Computed values

otherwise H-covered Si(001)-2×1, reaction B(C2H5)2* → BH(C2H5)* + C2H4(g) (β-hydride elimination; the group's β H atom goes to the B atom that bore the alkyl) at the two atoms of one dimer (Si-B(C2H5)2 and Si-H), 2.36 nm² cell by HSE06-D3(BJ)//r²SCAN+rVV10 with a CCSD(T) cluster correction (remark: not checked against measurements) -> reaction energy to the separated products 1.59 eV
wurtzite GaN (P63mc), Fe on Ga's site next to P on N's site, charge 0, spin 5/2, about C3v symmetry, nucleus: Ga with 4 N at 1.94 to 1.96 Å, 3.22 Å from the atom with the most spin, mean of 6 alike by DFT-HSE06 (remark: the isotropic part lacks core polarization) -> smallest-magnitude principal value of the ⁶⁹Ga hyperfine tensor 6.11 MHz, ⁶⁹Ga principal hyperfine coupling constant (second largest in magnitude) 6.77 MHz, ⁶⁹Ga principal hyperfine coupling constant (largest in magnitude) 9.34 MHz
hydroxylated α-Al2O3(0001) with 15.3 bridging OH/nm², reaction O-AlMe(OiPr)* + H2O2 → O-Al(OMe)(OiPr)* + H2O (oxidant's insertion; following O-H* + AlMe2(OiPr) → O-AlMe(OiPr)* + CH4; the grafted Al is bonded to one O and one OH of the surface), 1.37 nm² cell by transition-state theory on ωB97M-V//r²SCAN+rVV10 (remark: not checked against measurements; its electronic state is in doubt) -> common logarithm of the barrier-crossing frequency per free site, in s⁻¹, from the gas at 1 Torr and 200 °C -2.5, common logarithm of the barrier-crossing frequency per free site, in s⁻¹, from the gas at 1 Torr and 300 °C -1.8, common logarithm of the barrier-crossing frequency per free site, in s⁻¹, from the gas at 1 Torr and 400 °C -1.4, log10 of the rate coefficient in s⁻¹ for crossing the barrier out of the adsorbed state at 100 °C -3.6, log10 of the rate coefficient in s⁻¹ for crossing the barrier out of the adsorbed state at 200 °C -0.2, log10 of the rate coefficient in s⁻¹ for crossing the barrier out of the adsorbed state at 300 °C 2.0
the reaction HI* → H* + I* on Ru(0001) precovered with 11.8 F per nm², 1.02 nm² cell by rev-vdW-DF2 (remark: this method missed its lab check on clean surfaces' barriers; any barrier to entering the layer is left out) -> transition-state level on the energy profile, with the gas-phase reactant as zero 0.02 eV
Ta(CH3)3Cl2 + CH3SH → Ta(CH3S)(CH3)2Cl2 + CH4 (gas-phase protonolysis) by transition-state theory with Eckart tunneling on PW6B95-D3(BJ)//ωB97X-D3(BJ) (remark: the same calculation in ωB97M-V missed its lab check on rates) -> log₁₀ of the second-order rate constant (cm³ molecule⁻¹ s⁻¹) in the infinite-pressure limit at 100 °C -23.2, log₁₀ of the second-order rate constant (cm³ molecule⁻¹ s⁻¹) in the infinite-pressure limit at 200 °C -21.6, log₁₀ of the second-order rate constant (cm³ molecule⁻¹ s⁻¹) in the infinite-pressure limit at 300 °C -20.4, log₁₀ of the second-order rate constant (cm³ molecule⁻¹ s⁻¹) in the infinite-pressure limit at 400 °C -19.6
monoclinic HfO2 (P21/c), Mg on Hf's site next to a vacancy of O, on the O site with 4 Hf neighbours at a mean 2.20 Å, net spin 1 μB at charge -1 and 0 μB at charge -2, in a metastable form at charge -1 by HISS (remark: the host also self-traps holes; such values missed their lab check) -> emission FWHM at 0 K for hole capture in charge state -2 0.50 eV
amorphous SiO2 with 4.1 OH per nm², band of the torsion of OH bonded to Si (one mode per cell) at the reacting site before the step O-H* + SiMe3(OEt) → O-SiMe2(OEt)* + CH4, 1.5 nm² cell by rev-vdW-DF2 (remark: such values missed their lab check in r2SCAN+rVV10; one small patch, and a learned potential made the glass; less sure, as it couples to atoms that were held) -> harmonic frequency 508 cm^-1
Al(acac)(CH3)2 adsorbate on Al-terminated Ni2Al3(10-11), acac: acetylacetonate by detailed balance with unit sticking on optB88-vdW//rev-vdW-DF2 (remark: the same calculation in rev-vdW-DF2 missed its lab check on binding energies) -> log10 of the desorption rate constant in s⁻¹ at 200 °C -9.8, log10 of the desorption rate constant in s⁻¹ at 300 °C -4.5, log10 of the desorption rate constant in s⁻¹ at 400 °C -0.9
a-InGaZnO (In:Ga:Zn = 1:3:2), O atom (bonded to 1 In and 3 Zn; to 1 In and 2 Zn without the defect; 3.14 Å from the defect) at an O vacancy (charge 0; the missing O was bonded to 2 In and 2 Zn; nearest metals Zn at 1.4 Å, In at 1.8 Å, Zn at 2.3 Å, In at 3.1 Å and Zn at 3.2 Å) by DFT-r2SCAN (remark: not checked against measurements; a learned potential made the glass; with the core hole its sign may differ) -> initial-state O 1s core-level shift (CLS) from the mean O binding energy in the defect-free film 0.47 eV, initial-state O 1s core-level binding energy shift relative to the same atom in the defect-free structure 0.39 eV
β-Ga2O3 (C2/m), Mg on Ga's site next to a vacancy of Ga, on the Ga site with 4 O neighbours at a mean 1.84 Å and the Ga site with 4 O neighbours at a mean 1.84 Å, net spin 2 μB at charge +2 and 1 μB at charge +1 by DFT-r2SCAN (remark: the same atoms are lower as another defect; one charge would lose its carrier to a band) -> mass-weighted atomic displacement between the relaxed +2 and +1 charge states 2.25 amu^½ Å, largest single-atom relaxation between charge states +2 and +1 0.12 angstrom
N solute at the fcc Ir Σ7 (321)[-111] STGB, 1.21 solute atoms per nm² by DFT-PBEsol (remark: the same calculation in r2SCAN missed its lab check) -> impurity segregation energy at its preferred segregation site, relative to its preferred site in bulk iridium (negative if bound) -1.25 eV
amorphous In-Ga-Zn oxide (In:Ga:Zn = 1:3:6), H atom (of a hydroxyl; nearest O at 0.997 and 1.64 Å; its O has Zn at 2.01 Å (which has 4 O), Zn at 2.01 Å (4 O), Ga at 2.03 Å (5 O)) at interstitial H (charge +1; as a hydroxyl; nearest metals Zn at 2.3 Å, Zn at 2.4 Å, Ga at 2.5 Å, Zn at 2.6 Å and Ga at 2.7 Å) by DFT-r2SCAN (remark: such values missed their lab check, which had only other elements; a learned potential made the glass) -> C_Q(²H) 0.197 MHz, EFG asymmetry parameter η 0.05
Hf(NEtMe)4 adsorbed on fluorinated rutile SnO2(110), with 4.7 terminal F and 4.7 bridging F per nm², coverage 0.58 per nm², intact by r²SCAN+rVV10 (remark: a lower structure may have been missed; at best metastable, as a reacted form is lower in r2SCAN+rVV10) -> E_ads,nl (nonlocal dispersion part of the adsorption energy) -0.96 eV
(2×1)-reconstructed Ge(100) surface with each dimer capped by one OH and one H and all OH on the same side of the row, band of the Ge-O stretch of O bonded to Ge and Mo (mixed with the Mo-O stretch of O bonded to Ge and Mo; one mode per cell) at the reacting site after the step O-H* + MoO2Cl2 → O-MoO2Cl* + HCl, 1.3 nm² cell by DFT-PBEsol (remark: not checked against measurements; the product may have lower forms; rough, from few k-points) -> IR intensity per cell summed over both in-plane directions 7.2 km/mol
substitutional Cl at the O site in a-InGaZnO with In:Ga:Zn = 5:1:6, at an O site originally bonded to Ga at 1.82 Å, In at 2.13 Å, In at 2.19 Å by DFT-HSE06 (remark: a learned potential made the glass; not checked against measurements; one site in one model) -> Fermi level, counted upwards from the conduction band minimum, at which the ion takes two electrons and parts into a neutral O vacancy and a distant ion (charge +1) 0.70 eV
P-4m2 InAlP2 with 3.4×10²⁰ Mg atoms/cm³ occupying 3.12% of the Al positions, ordered alloy, periodic array of neutral dopants, at the undoped r2SCAN lattice, no spin-orbit coupling by TASK on r²SCAN geometries (remark: not checked against measurements) -> free-hole count per dopant 1
substitutional C on the Si site near the SiO2/4H-SiC(1-100) interface, 2.7 Å into the amorphous SiO2 from interface 1, at a site bonded to 4 O by DFT-r2SCAN (remark: one site in one model; shallow levels aren't counted) -> stable charge state q for all Fermi levels in the 4H-SiC gap 0.00 e
slab model of the orthorhombic Pbcn ZrO2 (100) surface (free-standing, 6 cation layers), indexed on a 5.0 × 5.6 × 5.2 Å cell, with 1 × (O replaced by NH) on each face per 29 Å² cell by r²SCAN+rVV10 (remark: the same calculation in HSE06 missed its lab check; the Pbcn crystal isn't quite a minimum; it may have no barrier to the lower form; sensitive to the arrangement of H; only metastable; the k-mesh can miss a band edge) -> depth of the bulk valence band maximum below the average of the two surface vacuum levels 6.71 eV
bare β-Mo2N(001), etch step *NH + HBr(g) → Br (on 3 Mo) + *NH-H (HBr splitting its H-Br bond; once the site has reacted with 1 HBr), 1.44 nm² cell by rev-vdW-DF2//r²SCAN+rVV10 (remark: not checked against measurements; a barrierless path may exist; a higher saddle may lie on the way; a lower path may exist; its electronic state is in doubt; r2SCAN+rVV10's magnetism here may be an artefact; the saddle covers only a later part of the step; the surface is metastable, as it has a lower form) -> activation energy from the initial state 1.45 eV, ΔE_TS (relative to the separated reactants) -1.27 eV
ordered Hf0.5Zr0.5O2 (Pc), Si_Hf, net spin 0 μB at charge 0 and 1 μB at charge -1, in a metastable form at charge 0 by DFT-r2SCAN (remark: the host also self-traps holes; such energies were too low in their lab check) -> vertical photoluminescence energy for hole capture at charge -1 2.08 eV
gas-phase reaction Rh(Me-amd)(CO)2 + F → Rh(CH3NC(CH3)NCH2)(CO)2 + HF, Me-amd: N,N'-dimethylacetamidinate by ωB97X-D3(BJ) -> ΔS‡ (298 K, 1 bar, doublet path, vs. separated reactants) -132.7 J/(mol K), ΔE_ZPE (doublet TS minus separated reactants) -8.2 kJ mol⁻¹
wurtzite AlN (P6_3mc), O_N–B_Al, charge 0, Cs symmetry, local vibrational mode: the only one, mostly of atoms other than the defect's B and O, in a phonon gap by HSE06 at r²SCAN's lattice (remark: its lab check passed, but had no case like this) -> harmonic vibrational frequency 594 cm^-1
WSe2, Se PKA, 2H polytype, bonded to 3 W, 150-atom cell at 0 K, at r2SCAN+rVV10's lattice, kicked about 3° off [000-1], 128° from pointing at a bonded neighbour, on a line that passes 0.2 Å from the W atom 4.9 Å ahead, one trajectory after a recoil of 46.9 eV by HSE06 on r²SCAN geometries (remark: not checked against measurements) -> trajectory's peak potential energy above that of the defect-free crystal 35.45 eV
Ni2Si (Pnma), freestanding nanowire (growth direction [010], diameter 1.05 nm), 30 atoms per repeat, as Ni20Si10 by DFT-r2SCAN -> fraction of bulk bonds broken in the ideal cut (bond cutoff 2.78 Å) 23 %, share of atoms with fewer nearest neighbours than in the bulk (ideal cut) 67 %